DFT results

| Crystal | Space group | Case | Theory | Remark | Change in relaxed work of separation per Ge atom (bulk-to-surface segregation energy, negative if embrittling) [eV] | Change in relaxed work of separation ΔW$_{sep}$/W$_{sep}$,0 relative to the pure crystal [%] |
|---|---|---|---|---|---|---|
| Cu | Fm-3m | cleavage through a sheet of Ge on Cu sites in the (100) plane, 3.92 Ge per nm² or 1 per 4 primitive cells of the plane, neutral cell, cut between atomic planes 1.79 Å apart | RPBE on rescaled r2SCAN geometries | the same calculation in r2SCAN missed its lab check | -0.59 | -14.0 |